Calculated properties

Compound & Symmetry & Theory & Result \\
\hline
KGe2SbBr8 & P-1 & r2SCAN+rVV10 & formation energy -0.79 eV per atom \\
BaSrMnO4 & I4mm & r2SCAN+U & bulk modulus 118 GPa \\
Hf3Ge2P & Immm & DFT (r2SCAN) & average Bader charge of Hf 1.69 e; average Bader charge of Ge -1.64 e; average Bader charge of P -1.79 e \\
Ca2Pt3CuAl4 intermetallic & P-4m2 & DFT (r2SCAN) & shortest Cu–Al bond length 2.47 Å; shortest Pt–Al bond length 2.47 Å; shortest Ca–Al bond length 3.26 Å \\